Q: What does HISS give for a Si vacancy near the interface of SiO2 on Si0.75Ge0.25(001) strained to Si (2.2 Å into the Si0.75Ge0.25 from interface 1, at a site bonded to 1 Ge + 3 Si, Fermi level at the VBM of Si0.75Ge0.25, against Si) (remark: one site in one model; includes a wider rearrangement of the stack; not checked against measurements)?
A: The defect formation energy in charge state 0 is 2.33 eV.

Q: What does DFT (r2SCAN) give for interstitial O near the interface of Al2O3 on GaN(0001) (0.0 Å into the GaN from interface 2, the N face, (000-1), of GaN against Al2O3, bonded to 3 Ga at charge +2, bonded to 3 Al at charge -2, Fermi level at the VBM of GaN, against O2 molecules) (remark: one site in one model; not converged with the cell's size; not checked against measurements)?
A: The defect formation energy in charge state -1 is 2.28 eV.

Q: What does optB88-vdW//rev-vdW-DF2 give for Ti(CH₃NCH₂)(N(CH₃)₂)3(ad) on the (0001) face of Ti₅Si₃ ending in a mixed Si–Ti layer (remark: the same calculation in rev-vdW-DF2 missed its lab check; the program warned about an electronic state; some starts fell apart, so it may be short-lived)?
A: The formation energy (reference phases: Ti(s), CH₄(g), NH₃(g), H₂(g)) is 2.39 eV.

Task: estimate the DFT (r2SCAN) result for interstitial H atom in the vicinity of the a-HfO₂/a-SiO₂ interface (4.0 Å inside a-HfO₂ from interface 1, coordinated by 1 O (q = +2) or 3 Hf (q = -1), E_F = E_V of a-HfO₂, H₂ molecule reference) (remark: one site in one model; its depth differs with its charge; not checked against measurements).
Answer: defect formation energy in charge state -1 3.89 eV

Q: What does RPBE//rev-vdW-DF2 give for SiF₃ on Si-terminated tetragonal WSi₂(112) with 9.6 preadsorbed F atoms per nm² (surface cell area 1.24 nm²) (remark: the same calculation in rev-vdW-DF2 missed its lab check on clean surfaces; the surface itself rearranges; the layer rearranges into a higher form than its reference, and a lower one may exist; an adsorbed state may be short-lived; may include a further rebuilding of the surface)?
A: The formation energy (gas-phase references: HF, SiH₄, H₂) is -2.63 eV and the change in adsorption energy relative to the clean surface (positive = weaker binding) is 1.35 eV.

Task: estimate the rev-vdW-DF2 result for CH on the Al-terminated (10-11) surface of Ni₂Al₃ (remark: this method missed its lab check).
Answer: formation energy referenced to gas-phase CH₄ and H₂ 0.09 eV

Task: estimate the r2SCAN+rVV10//rev-vdW-DF2 result for COOH adsorbed on Rh(111) already carrying 9.9 F adatoms per square nanometre (surface cell area 1.01 nm²) (remark: the same calculation in rev-vdW-DF2 missed its lab check on clean surfaces; the slab's lower magnetic state isn't used).
Answer: formation energy (gas-phase references: H₂O, CH₄, H₂) 1.23 eV and change in adsorption energy relative to the clean surface (positive = weaker binding) 0.02 eV

Q: What does optB88-vdW//rev-vdW-DF2 give for adsorbed HCOO on Ru(0001) bearing 2.9 preadsorbed trimethylenemethane (tmm) units per nm² (1.02 nm² cell, tmm: trimethylenemethane) (remark: the same calculation in rev-vdW-DF2 missed its lab check on clean surfaces)?
A: The formation energy (gas-phase references: H₂O, CH₄, H₂) is 0.82 eV and the change in adsorption energy relative to the clean surface (positive = weaker binding) is 0.29 eV.

Task: estimate the hybrid DFT (HSE06) result for an O vacancy near the interface of SiO2 on the polar faces of 4H-SiC (model 3) (3.8 Å into the amorphous SiO2 from interface 1, the Si face, (0001), of 4H-SiC against SiO2, at a site bonded to 2 Si, Fermi level at the VBM of 4H-SiC, against O2 molecules) (remark: one site in one model; not checked against measurements).
Answer: defect formation energy in charge state 0 5.61 eV

Q: What does HISS give for amorphous indium gallium zinc oxide (In:Ga:Zn = 2:1:3 in atomic ratio) with interstitial oxygen (at a site where it rests at charge 0 as a peroxide ion, with O bonded to Zn at 1.98 Å, Zn at 2.06 Å, Zn at 2.07 Å, and O bonded to Zn at 1.92 Å, In at 2.20 Å, Fermi level at the conduction band minimum, against ½O2) (remark: a learned potential made the glass; not checked against measurements, and a related check on crystals missed; a single hole may be bound too weakly; one site in one model)?
A: The formation energy in charge state -1 is -0.21 eV.

Task: estimate the hybrid DFT (HSE06) result for an O vacancy near the interface of amorphous Al2O3 on bixbyite In2O3(001) (2.5 Å into the bixbyite In2O3 from interface 2, at a site bonded to 4 In, Fermi level at the VBM of bixbyite In2O3, against O2 molecules) (remark: one site in one model; not checked against measurements).
Answer: defect formation energy in charge state +2 -1.42 eV, defect formation energy in charge state +1 1.32 eV and defect formation energy in charge state 0 4.12 eV

Q: What does optB88-vdW//rev-vdW-DF2 give for SiHCl₂ adsorbed on the Si-terminated NbSi₂(10-12) surface pre-covered by 11.7 F nm⁻² (surface cell area 1.53 nm²) (remark: the same calculation in rev-vdW-DF2 missed its lab check on clean surfaces; the surface itself rearranges; the layer has a lower arrangement that the search missed; may include a further rebuilding of the surface)?
A: The formation energy (gas-phase references: HCl, SiH₄, H₂) is -2.75 eV.

Task: estimate the DFT (r2SCAN) result for interstitial H near the interfaces of the Hf₀.₅Zr₀.₅O₂/SiO₂ stack on Si(001) (1.3 Å into the amorphous SiO2 from interface 1, the upper (001) face of Si against SiO2, bonded to 1 Si at charge +1, bonded to 1 Si at charge -1, Fermi level at the VBM of Si, against H2 molecules) (remark: one site in one model; its rebonding leaves an atom further out short of a bond; not converged with the cell's size; not checked against measurements).
Answer: defect formation energy in charge state +1 0.88 eV

Task: estimate the DFT (r2SCAN) result for interstitial O near the interface of Al2O3 on As-terminated In0.5Ga0.5As(001) (0.4 Å into the In0.5Ga0.5As from interface 1, the upper As-terminated (001) face of In0.5Ga0.5As against Al2O3, bonded to 3 Al at charge 0, bonded to 3 Al at charge -2, Fermi level at the VBM of In0.5Ga0.5As, against O2 molecules) (remark: one site in one model; the defect moves or rebonds away from this site; not checked against measurements).
Answer: defect formation energy in charge state 0 -2.98 eV

Task: estimate the RPBE//rev-vdW-DF2 result for Zr(C₂H₅)Cl₃ on Al-terminated D0₂₃-ZrAl₃(110) (remark: the same calculation in rev-vdW-DF2 missed its lab check).
Answer: formation energy (reference phases: Zr(s), CH₄(g), HCl(g), H₂(g)) -3.44 eV

Task: estimate the HISS result for arsenic vacancy near the HfO₂/GaAs(110) interface (0.9 Å into the GaAs from interface 1, the upper (110) face of GaAs against HfO2, at a site bonded to 3 Ga + 1 Hf, Fermi level at the VBM of GaAs, against grey As) (remark: one site in one model; the defect moves or rebonds away from this site; includes a wider rearrangement of the stack; not converged with the cell's size; not checked against measurements).
Answer: defect formation energy in charge state -2 4.60 eV and defect formation energy in charge state -3 5.74 eV

Task: estimate the hybrid DFT (HSE06) result for F-doped amorphous Ga-Zn-O (one F_O, Ga:Zn = 5:1) (mean over sites, E_F = E_c, versus ½F₂ and ½O₂) (remark: a learned potential made the glass; not checked against measurements).
Answer: formation energy in charge state +1 0.12 eV and formation energy in charge state -1 0.27 eV

Q: What does DFT (r2SCAN) give for an O vacancy near the interface of HfO2/SiO2 on Si(001) (2.3 Å into the amorphous SiO2 from interface 3, the second interface of SiO2 with HfO2, at a site bonded to 2 Si, Fermi level at the VBM of Si, against O2 molecules) (remark: one site in one model; not converged with the cell's size; not checked against measurements)?
A: The defect formation energy in charge state +1 is 7.11 eV.

Task: estimate the hybrid DFT (HSE06) result for Si_Al point defect close to the interface of amorphous Al₂O₃ on amorphous SiO₂ (1.7 Å into the amorphous Al2O3 from interface 2, at a site bonded to 4 O, Fermi level at the VBM of amorphous Al2O3, against Si and fcc Al) (remark: one site in one model; includes a wider rearrangement of the stack; not converged with the cell's size; an unsure charge correction; a hybrid's energy for a metal is a doubtful reference; not checked against measurements).
Answer: defect formation energy in charge state -1 6.68 eV

Q: What does hybrid DFT (HSE06) give for an interstitial H atom near the interface of Al₂O₃ with Al₀.₂₅Ga₀.₇₅N(0001) (5.1 Angstrom into the amorphous Al₂O₃ layer from interface 1, the Ga-face (0001) Al₀.₂₅Ga₀.₇₅N/Al₂O₃ interface, +1 state bonded to 1 O, -1 state bonded to 2 Al, Fermi level at the top of the Al₀.₂₅Ga₀.₇₅N valence band, against H₂ molecules) (remark: one site in one model; not checked against measurements)?
A: The defect formation energy in charge state +1 is -2.71 eV.

Q: What does HSE06 (relaxed in HSE06) give for nitrogen incorporated in place of oxygen in an amorphous oxide of In, Ga and Zn in the atomic ratio 2:2:1 (on a threefold O site with Ga (1.85, 1.86 Å) and In (2.25 Å) neighbors in the defect-free host, Fermi energy at the conduction band edge, with respect to ½N₂ and ½O₂) (remark: a learned potential made the glass; not checked against measurements, and a related check on crystals missed; one site in one model; includes a lasting rearrangement of the glass)?
A: The formation energy in charge state -1 is 4.05 eV.

Q: What does hybrid DFT (HSE06) give for interstitial O atom in the vicinity of the a-Hf₀.₅Zr₀.₅O₂/a-SiO₂ interface (4.0 Å into the amorphous Hf0.5Zr0.5O2 from interface 1, bonded to 3 Hf + 1 O at charge +2, bonded to 1 Hf + 1 Si at charge -2, Fermi level at the VBM of amorphous Hf0.5Zr0.5O2, against O2 molecules) (remark: one site in one model; the defect moves or rebonds away from this site; not checked against measurements)?
A: The defect formation energy in charge state 0 is 1.08 eV.

Task: estimate the RPBE//rev-vdW-DF2 result for CH₂CHC on the Si-terminated (110) surface of Mo₅Si₃ (remark: the same calculation in rev-vdW-DF2 missed its lab check).
Answer: formation energy referenced to gas-phase CH₄ and H₂ 3.93 eV

Task: estimate the DFT (r2SCAN) result for O-vacancy defect near the interface of an amorphous La₂O₃ film on amorphous SiO₂ (2.2 Å from interface 2 on the amorphous La₂O₃ side, bonded to 4 La atoms, E_F at the valence-band top of amorphous La₂O₃, relative to molecular O₂) (remark: one site in one model; not checked against measurements).
Answer: defect formation energy in charge state 0 6.53 eV

Task: estimate the HSE06+D3(BJ) result for S at the O site near the interface of a-HfO₂ on ML MoS₂ (6.0 Å into the amorphous HfO2 from interface 1, at a site bonded to 3 Hf, Fermi level at the VBM of monolayer MoS2, against orthorhombic S8 and O2 molecules) (remark: one site in one model; not checked against measurements).
Answer: defect formation energy in charge state +2 1.11 eV, defect formation energy in charge state +1 2.76 eV and defect formation energy in charge state 0 3.18 eV

Q: What does r2SCAN+rVV10//rev-vdW-DF2 give for atomic H adsorbed on Si-terminated PtSi(011) (axes b < a < c) precovered with 7.6 Pt per nm² (1.58 nm² cell) (remark: the same calculation in rev-vdW-DF2 missed its lab check on clean surfaces; the surface itself rearranges; the layer rearranges into a lower form than its reference)?
A: The reaction energy of formation from gaseous H₂ is -0.75 eV and the change in adsorption energy relative to the clean surface (positive = weaker binding) is 0.07 eV.

Q: What does hybrid DFT (HSE06) give for amorphous indium gallium zinc oxide (In:Ga:Zn = 1:4:1 in atomic ratio) with interstitial fluorine (mean over 4 sites with 1 In + 1 Ga around the defect's anion, Fermi level at the conduction band minimum, against ½F2) (remark: a learned potential made the glass; not checked against measurements)?
A: The formation energy in charge state -1 is -3.62 eV.

Task: estimate the DFT (r2SCAN) result for the H interstitial near the interface between HfO₂/SiO₂ and Si₀.₇₅Ge₀.₂₅(001) strained to Si (0.6 Å into the amorphous SiO2 from interface 4, the lower (001) face of Si0.75Ge0.25 against SiO2, bonded to 2 Si at charge +1, bonded to 1 Si at charge -1, Fermi level at the VBM of Si0.75Ge0.25, against H2 molecules) (remark: one site in one model; not checked against measurements).
Answer: defect formation energy in charge state 0 1.19 eV and defect formation energy in charge state -1 1.50 eV

Q: What does HSE06 (relaxed in HSE06) give for an interstitial O₂ molecule in a-InZnO with In:Zn = 2:1 (at a site beside a void where it rests at charge 0 as a triplet O2 molecule, with O bonded to Zn at 2.45 Å, and O bonded to In at 2.59 Å, Fermi level at the conduction band minimum, against O2 gas) (remark: a learned potential made the glass; not checked against measurements, and a related check on crystals missed; without dispersion; one site in one model)?
A: The formation energy in charge state -2 is 1.11 eV.

Task: estimate the hybrid DFT (HSE06) result for N replacing O near the interface of SiO₂ on the polar Al₀.₂₅Ga₀.₇₅N surfaces (2.5 Å into the amorphous SiO2 from interface 2, the N face, (000-1), of Al0.25Ga0.75N against SiO2, at a site bonded to 2 Si, Fermi level at the VBM of Al0.25Ga0.75N, against N2 molecules and O2 molecules) (remark: one site in one model; includes a wider rearrangement of the stack; not checked against measurements).
Answer: defect formation energy in charge state +3 2.29 eV

Task: estimate the rev-vdW-DF2 result for CoCl on Co/Si-terminated CoSi(100) in the presence of preadsorbed CH₃ (6.8 × 10¹⁴ cm⁻²) (surface cell area 1.17 nm²) (remark: this method missed its lab check on clean surfaces; the layer rearranges into a higher form than its reference, and a lower one may exist).
Answer: E_f [reference phases: Co(s), HCl(g), H₂(g)] -0.67 eV and change in adsorption energy relative to the clean surface (positive = weaker binding) 0.17 eV

Q: What does r2SCAN+rVV10//rev-vdW-DF2 give for C₂H₅ adsorbed on Ir(111) already carrying 7.8 Cl adatoms per square nanometre (surface cell area 1.03 nm²) (remark: the same calculation in rev-vdW-DF2 missed its lab check on clean surfaces; the layer rearranges into a higher form than its reference, and a lower one may exist; the search may have missed a lower arrangement of the layer)?
A: The formation energy referenced to gas-phase CH₄ and H₂ is 1.65 eV and the change in adsorption energy relative to the clean surface (positive = weaker binding) is 0.87 eV.